Relaxed structures from a DFT study of Cu on Al's site in Al8SbAs7 (F-43m)

They can include metastable forms and reference structures, such as a clean host or a free molecule. Learned potentials proposed many of the starting structures, and made any amorphous part.

A periodic cell (Al31As28CuSb4, charge -2), relaxed in DD-RSH-CAM:
64
Lattice="0 11.485 0 -11.485 0 0 0 0 11.485" pbc="T T T"
Sb -5.747 5.74 0.016
Sb -11.392 0.094 0.079
Al -4.317 1.426 1.428
Al -7.279 4.207 1.442
Al -10.06 7.169 1.428
Al -1.449 10.037 1.422
Al -1.424 4.287 1.471
Al -4.248 7.238 1.488
Al -7.199 10.062 1.471
Cu -9.928 1.559 1.571
As -2.858 0.003 2.856
As -5.759 2.863 2.864
As -0.019 2.863 2.851
As -8.624 5.727 2.864
As -2.882 5.745 2.869
As -11.483 8.628 2.856
As -5.741 8.604 2.869
As -8.623 11.467 2.851
Al -7.266 1.437 4.221
Al -10.049 4.22 4.221
Al -1.484 7.238 4.237
Al -4.248 10.002 4.237
Al -1.416 1.476 4.279
Al -4.323 4.299 4.299
Al -7.187 7.163 4.299
Al -10.011 10.07 4.279
Sb -5.733 0.009 5.748
As 0.001 0.002 5.72
As -8.623 2.863 5.726
As -2.883 2.869 5.738
As -5.751 5.735 5.739
Sb -11.477 5.754 5.748
As -8.617 8.603 5.737
As -2.872 8.615 5.739
Al -10.06 1.426 7.173
Al -4.246 1.498 7.243
Al -1.492 4.244 7.23
Al -7.191 4.295 7.168
Al -9.988 7.241 7.243
Al -4.315 7.171 7.17
Al -7.243 9.994 7.23
Al -1.426 10.06 7.164
As -5.751 2.864 8.609
As -0.007 2.864 8.618
As -8.622 5.735 8.608
As -2.877 5.742 8.613
As -5.744 8.609 8.614
As -0.007 8.616 8.611
As -8.622 11.479 8.618
As -2.87 11.479 8.611
Al -1.459 1.433 10.03
Al -4.26 4.241 9.999
Al -7.246 7.226 9.999
Al -10.052 10.027 10.03
Al -7.21 1.465 10.072
Al -10.021 4.276 10.072
Al -1.431 7.17 10.056
Al -4.316 10.055 10.056
As -8.646 2.84 11.473
As -2.867 2.864 11.482
As -0.006 5.727 11.482
As -8.622 8.619 11.482
As -2.872 8.614 11.476
As -5.759 11.48 11.482

A periodic cell (Al31As28CuSb4, charge -1, net moment 1 μB), relaxed in DD-RSH-CAM:
64
Lattice="0 11.485 0 -11.485 0 0 0 0 11.485" pbc="T T T"
As -2.886 2.883 0.008
Sb -5.745 5.741 0.007
As -8.604 8.6 0.008
Sb -11.403 0.084 0.088
Al -4.324 1.424 1.427
Al -7.285 4.202 1.439
Al -10.063 7.162 1.427
Al -1.449 4.317 1.456
Al -4.239 7.247 1.488
Al -7.17 10.037 1.456
Al -1.467 10.019 1.496
Cu -9.92 1.567 1.597
As -0.067 2.839 2.821
As -8.647 11.419 2.82
As -2.878 0.009 2.874
As -5.763 2.861 2.855
As -8.625 5.723 2.855
As -2.893 5.749 2.878
As -11.477 8.609 2.874
As -5.738 8.594 2.878
Al -7.286 1.45 4.193
Al -10.036 4.2 4.194
Al -1.501 7.239 4.247
Al -4.247 9.985 4.247
Al -1.439 1.461 4.3
Al -4.333 4.298 4.299
Al -7.188 7.153 4.299
Al -10.026 10.047 4.3
Sb -5.745 0.008 5.737
As 0 0.001 5.72
As -8.629 2.857 5.716
As -2.889 2.876 5.739
Sb -11.479 5.741 5.737
As -5.75 5.736 5.738
As -8.61 8.597 5.739
As -2.868 8.618 5.759
Al -10.061 1.426 7.165
Al -1.503 4.247 7.234
Al -7.191 4.296 7.155
Al -4.316 7.17 7.171
Al -7.239 9.983 7.234
Al -1.419 10.067 7.173
Al -4.238 1.5 7.251
Al -9.986 7.248 7.25
As -8.605 0.011 8.605
As -11.475 2.881 8.605
As -5.75 2.873 8.598
As -8.613 5.737 8.598
As -2.871 5.757 8.614
As -5.729 8.615 8.614
As -0.003 8.641 8.638
As -2.846 11.483 8.638
Al -1.461 1.517 10.03
Al -4.257 4.249 9.981
Al -7.237 7.229 9.982
Al -9.97 10.026 10.03
Al -7.19 1.466 10.059
Al -10.02 4.296 10.059
Al -1.426 7.174 10.062
Al -4.312 10.06 10.062
As -8.661 2.825 11.452
As -0.004 5.728 11.479
As -2.853 8.634 11.477
As -5.758 11.483 11.479
